Computed values

When Rh3Pd [Pm-3m] is calculated with revPBE, the density of states within about 0.4 eV of the Fermi level is 1.664 states/eV per atom.